- TaYN₂ (space group P3m1), P3m1-ordered, unlike-pair fraction 38%: MACE-MPA-0 (machine-learned potential) Hill-averaged shear modulus GH 130.8 GPa, isotropic Young's modulus in the Voigt–Reuss–Hill (VRH) scheme 335.3 GPa, maximum zone-centre vibrational frequency of the computational cell 611.7 cm^-1, E − E(P63/mmc ordering) 88.81 meV/atom, ν (Hill average) 0.281, longitudinal sound speed in the polycrystalline material 6.519 km/s
- In2B2Al3As7 (space group R3m): PET-OMat-S (machine-learned potential) Hill-averaged shear modulus GH 34.43 GPa, isotropic Young's modulus in the Voigt–Reuss–Hill (VRH) scheme 88.07 GPa, elastic stiffness coefficient c11 104.1 GPa, elastic stiffness coefficient c12 42.44 GPa, elastic stiffness coefficient c13 39.92 GPa, elastic stiffness coefficient c33 152.8 GPa
- CdHg3S3Se (space group Amm2): Stillinger-Weber (force field) Hill-averaged shear modulus GH 26.13 GPa, isotropic Young's modulus in the Voigt–Reuss–Hill (VRH) scheme 68.89 GPa, ν (Hill average) 0.318, longitudinal sound speed in the polycrystalline material 3.697 km/s, aggregate shear-wave velocity VS 1.909 km/s, ΘD (elastic) 215.5 K
- C₄H₁₅B₁₁Br₆Pb (space group P1̄): PET-MAD-S 1.6+D3(BJ) (machine-learned potential) Hill-averaged shear modulus GH 6.05 GPa, isotropic Young's modulus in the Voigt–Reuss–Hill (VRH) scheme 15.27 GPa, ν (Hill average) 0.263
- Hf₅Al₁₅La₃O₃₇ (space group Cc): PBEsol (remark: doubtful: the cell isn't fully relaxed) Hill-averaged shear modulus GH 68.82 GPa, isotropic Young's modulus in the Voigt–Reuss–Hill (VRH) scheme 176.2 GPa, ν (Hill average) 0.280, longitudinal sound speed in the polycrystalline material 6.230 km/s, aggregate shear-wave velocity VS 3.443 km/s
- ZrMo3V2N6 (space group P3m1): PET-OMat-S (machine-learned potential) Hill-averaged shear modulus GH 199.9 GPa, isotropic Young's modulus in the Voigt–Reuss–Hill (VRH) scheme 491.7 GPa, elastic stiffness coefficient c11 493.6 GPa, elastic stiffness coefficient c12 151.1 GPa, elastic stiffness coefficient c13 199.9 GPa, elastic stiffness coefficient c33 684.4 GPa
- HgCdSeTe (space group P4/nmm): PET-MAD-S 1.6 (machine-learned potential) Hill-averaged shear modulus GH 22.99 GPa, isotropic Young's modulus in the Voigt–Reuss–Hill (VRH) scheme 59.93 GPa, elastic stiffness coefficient c11 93.75 GPa, elastic stiffness coefficient c12 45.92 GPa, elastic stiffness coefficient c13 30.97 GPa, elastic stiffness coefficient c33 65.79 GPa
- Al₃Cd₄MgBa₂ (space group P4̄m2): MACE-MPA-0 (machine-learned potential) Hill-averaged shear modulus GH 19.21 GPa, isotropic Young's modulus in the Voigt–Reuss–Hill (VRH) scheme 48.33 GPa, elastic stiffness coefficient c11 58.15 GPa, elastic stiffness coefficient c12 13.44 GPa, elastic stiffness coefficient c13 27.23 GPa, elastic stiffness coefficient c33 47.14 GPa
- Pt₆NiCu (space group I4/mmm): EAM (force field) Hill-averaged shear modulus GH 65.57 GPa, isotropic Young's modulus in the Voigt–Reuss–Hill (VRH) scheme 180.3 GPa, elastic stiffness coefficient c11 321.8 GPa, elastic stiffness coefficient c12 215.7 GPa, elastic stiffness coefficient c13 210.9 GPa, elastic stiffness coefficient c33 259.1 GPa
- Zr₅HfO₆ (space group P6̄2m): r2SCAN Hill-averaged shear modulus GH 129.4 GPa, isotropic Young's modulus in the Voigt–Reuss–Hill (VRH) scheme 322.3 GPa, elastic stiffness coefficient c11 367.2 GPa, elastic stiffness coefficient c12 111.5 GPa, elastic stiffness coefficient c13 139.8 GPa, elastic stiffness coefficient c33 386.2 GPa
- NaKRbSb (space group P6₃mc): r2SCAN Hill-averaged shear modulus GH 9.20 GPa, isotropic Young's modulus in the Voigt–Reuss–Hill (VRH) scheme 22.84 GPa, elastic stiffness coefficient c11 30.86 GPa, elastic stiffness coefficient c12 9.47 GPa, elastic stiffness coefficient c13 7.23 GPa
- Hf₃As₄ (space group C2/m): PET-MAD-S 1.6 (machine-learned potential) Hill-averaged shear modulus GH 62.81 GPa, isotropic Young's modulus in the Voigt–Reuss–Hill (VRH) scheme 151.7 GPa, ν (Hill average) 0.208, longitudinal sound speed in the polycrystalline material 4.294 km/s, aggregate shear-wave velocity VS 2.608 km/s, ΘD (elastic) 308.8 K
- YBaSb (space group I4/mmm): PET-MAD-S 1.6 (machine-learned potential) Hill-averaged shear modulus GH 21.16 GPa, isotropic Young's modulus in the Voigt–Reuss–Hill (VRH) scheme 53.62 GPa, elastic stiffness coefficient c11 62.10 GPa, elastic stiffness coefficient c12 28.65 GPa, elastic stiffness coefficient c13 23.29 GPa, elastic stiffness coefficient c33 70.71 GPa
- Pb₂B₂SiO₇ (space group P4̄2₁m): SevenNet-0 (machine-learned potential) Hill-averaged shear modulus GH 58.09 GPa, isotropic Young's modulus in the Voigt–Reuss–Hill (VRH) scheme 151.8 GPa, elastic stiffness coefficient c11 223.8 GPa, elastic stiffness coefficient c12 92.00 GPa, elastic stiffness coefficient c13 86.97 GPa, elastic stiffness coefficient c33 200.6 GPa
- Ru₅AgCo₄ (space group P4/mmm): r2SCAN (remark: doubtful) Hill-averaged shear modulus GH 78.25 GPa, isotropic Young's modulus in the Voigt–Reuss–Hill (VRH) scheme 198.8 GPa, elastic stiffness coefficient c11 227.8 GPa, elastic stiffness coefficient c12 41.82 GPa, elastic stiffness coefficient c13 162.2 GPa, elastic stiffness coefficient c33 275.4 GPa
- Ga6N3As2Sb (space group Cm): PET-MAD-S 1.6 (machine-learned potential) Hill-averaged shear modulus GH 50.47 GPa, isotropic Young's modulus in the Voigt–Reuss–Hill (VRH) scheme 128.6 GPa, ν (Hill average) 0.274, longitudinal sound speed in the polycrystalline material 5.250 km/s, aggregate shear-wave velocity VS 2.928 km/s, ΘD (elastic) 375.9 K
- PbNiCe (space group P6₃/mmc): r2SCAN Hill-averaged shear modulus GH 12.15 GPa, isotropic Young's modulus in the Voigt–Reuss–Hill (VRH) scheme 34.73 GPa, elastic stiffness coefficient c11 119.7 GPa, elastic stiffness coefficient c12 118.6 GPa, elastic stiffness coefficient c13 57.89 GPa, elastic stiffness coefficient c33 81.66 GPa
- B₄NP₂As (space group Pm): PET-OMAD-S (machine-learned potential) Hill-averaged shear modulus GH 138.6 GPa, isotropic Young's modulus in the Voigt–Reuss–Hill (VRH) scheme 329.8 GPa, ν (Hill average) 0.190, theoretical Vickers hardness (Hv, empirical model) 20.93 GPa, longitudinal sound speed in the polycrystalline material 9.704 km/s, aggregate shear-wave velocity VS 6.006 km/s
- NbTaY₂O₈ (space group P2): SevenNet-l3i5 (machine-learned potential) Hill-averaged shear modulus GH 61.75 GPa, isotropic Young's modulus in the Voigt–Reuss–Hill (VRH) scheme 160.5 GPa, ν (Hill average) 0.300, longitudinal sound speed in the polycrystalline material 5.839 km/s, aggregate shear-wave velocity VS 3.123 km/s, ΘD (elastic) 445.5 K
- InV₂O₆ (space group C2/m): PET-OMat-S (machine-learned potential) Hill-averaged shear modulus GH 59.56 GPa, isotropic Young's modulus in the Voigt–Reuss–Hill (VRH) scheme 154.6 GPa, ν (Hill average) 0.298, longitudinal sound speed in the polycrystalline material 6.550 km/s, aggregate shear-wave velocity VS 3.515 km/s, ΘD (elastic) 510.9 K
- FeMgRbCsH₆ (space group P3m1): PET-OMat-S (machine-learned potential) Hill-averaged shear modulus GH 10.82 GPa, isotropic Young's modulus in the Voigt–Reuss–Hill (VRH) scheme 27.63 GPa, elastic stiffness coefficient c11 33.44 GPa, elastic stiffness coefficient c12 14.60 GPa, elastic stiffness coefficient c13 -2.21 GPa, elastic stiffness coefficient c33 111.0 GPa
- In4Al2P3As3 (space group P3m1), on the lattice of In4Ga2P3As3: r2SCAN Hill-averaged shear modulus GH 35.50 GPa, isotropic Young's modulus in the Voigt–Reuss–Hill (VRH) scheme 90.79 GPa, elastic stiffness coefficient c11 122.3 GPa, elastic stiffness coefficient c12 44.44 GPa, elastic stiffness coefficient c13 36.70 GPa
- RhTeBr (space group P3m1): BEEF-vdW Hill-averaged shear modulus GH 9.79 GPa, isotropic Young's modulus in the Voigt–Reuss–Hill (VRH) scheme 25.08 GPa, elastic stiffness coefficient c11 75.42 GPa, elastic stiffness coefficient c12 24.82 GPa, elastic stiffness coefficient c13 6.32 GPa
- InCo₂Nb₂ (space group P4/mbm): SevenNet-0 (machine-learned potential) Hill-averaged shear modulus GH 33.21 GPa, isotropic Young's modulus in the Voigt–Reuss–Hill (VRH) scheme 93.36 GPa, elastic stiffness coefficient c11 216.1 GPa, elastic stiffness coefficient c12 133.8 GPa, elastic stiffness coefficient c13 147.8 GPa, elastic stiffness coefficient c33 193.3 GPa
- Ga₃BP₄ (space group I4̄2m), I4̄2m ordering: GFN1-xTB (tight binding) Hill-averaged shear modulus GH 46.12 GPa, isotropic Young's modulus in the Voigt–Reuss–Hill (VRH) scheme 116.3 GPa, maximum zone-centre vibrational frequency of the computational cell 511.3 cm^-1, E − E(P4̄m2 ordering) -34.83 meV/atom, ν (Hill average) 0.261, theoretical Vickers hardness (Hv, empirical model) 6.965 GPa
- Ni₃TiGe₂ (space group P6₃/mmc): SevenNet-0 (machine-learned potential) Hill-averaged shear modulus GH 25.59 GPa, isotropic Young's modulus in the Voigt–Reuss–Hill (VRH) scheme 72.95 GPa, elastic stiffness coefficient c11 217.0 GPa, elastic stiffness coefficient c12 167.1 GPa, elastic stiffness coefficient c13 128.0 GPa, elastic stiffness coefficient c33 200.7 GPa
- Ba₂KO₆Cl (space group R3̄m): PBEsol Hill-averaged shear modulus GH 43.74 GPa, isotropic Young's modulus in the Voigt–Reuss–Hill (VRH) scheme 113.4 GPa, median energy of optical transitions 9.142 eV, ν (Hill average) 0.297, longitudinal sound speed in the polycrystalline material 5.318 km/s
- Al₃Ga₅N₄As₄ (space group R3m): SevenNet-0 (machine-learned potential) Hill-averaged shear modulus GH 27.80 GPa, isotropic Young's modulus in the Voigt–Reuss–Hill (VRH) scheme 74.45 GPa, elastic stiffness coefficient c11 93.13 GPa, elastic stiffness coefficient c12 47.10 GPa, elastic stiffness coefficient c13 70.97 GPa, elastic stiffness coefficient c33 193.8 GPa
- AuRh₆Co (space group P4/mmm): PET-OMat-S (machine-learned potential) (remark: not the ground state) Hill-averaged shear modulus GH 95.79 GPa, isotropic Young's modulus in the Voigt–Reuss–Hill (VRH) scheme 248.2 GPa, maximum zone-centre vibrational frequency of the computational cell 218.3 cm^-1, ν (Hill average) 0.295, longitudinal sound speed in the polycrystalline material 5.083 km/s, aggregate shear-wave velocity VS 2.740 km/s
- V4Mn3Ru (space group Pmmm): MACE-MPA-0 (machine-learned potential) Hill-averaged shear modulus GH 100.6 GPa, isotropic Young's modulus in the Voigt–Reuss–Hill (VRH) scheme 263.2 GPa, ν (Hill average) 0.308, longitudinal sound speed in the polycrystalline material 6.769 km/s, aggregate shear-wave velocity VS 3.564 km/s, ΘD (elastic) 513.8 K
- InAlMgGeO₆ (space group R3): MACE-MPA-0 (machine-learned potential) Hill-averaged shear modulus GH 87.90 GPa, isotropic Young's modulus in the Voigt–Reuss–Hill (VRH) scheme 224.6 GPa, elastic stiffness coefficient c11 321.6 GPa, elastic stiffness coefficient c12 125.6 GPa, elastic stiffness coefficient c13 86.63 GPa, elastic stiffness coefficient c33 281.5 GPa
- AlBaBr₆ (space group Fm3̄m): MACE-MPA-0 (machine-learned potential) Hill-averaged shear modulus GH 4.01 GPa, isotropic Young's modulus in the Voigt–Reuss–Hill (VRH) scheme 11.16 GPa, elastic stiffness coefficient c11 29.08 GPa, elastic stiffness coefficient c12 11.43 GPa, elastic stiffness coefficient c44 2.21 GPa, ν (Hill average) 0.393